DFT results

| formula | symmetry | case | theory | result |
|---|---|---|---|---|
| CoPd3Ni2Si3 | P3m1 | - | TPSS | calculated VBM–CBM gap 0.0 eV |
| ordered Sn0.125Si0.875C | P3m1 | applied [11-20]–[0001] shear of +2.25% | MACE-MPA-0 (machine-learned potential) | strain energy Es 2.021 meV atom⁻¹; shear stress component 2.562 GPa |
| Y4As2S3 | P-6m2 | - | r²SCAN | incompressibility 69 GPa |
| Hf3ZrO8 | P-4m2 | -1.6% biaxial strain in the (100) plane | BLYP | conduction-band effective mass 0.92 m₀ |